compound, space group, theory, calculated E_g^dir [eV]
Cs2Co3S4, Ibam, r²SCAN, 0.97